Computed values

Task: estimate the PBEsol result for Mg-Si co-doped wurtzite GaN with 8.33% Mg and 8.33% Si on the cation sites ((0001) film, equibiaxial strain 0%, one SQS realization, cell contents Ga40Mg4Si4N48) (remark: not checked against measurements).
Answer: electromechanical coupling kt² 1.7 %

Task: estimate the PBEsol result for wurtzite GaN with Lu on 33.3% of the cation sites ((0001) film at -2% biaxial strain, one quasi-random Ga32Lu16N48 cell) (remark: not checked against measurements).
Answer: electromechanical coupling kt² 4.2 %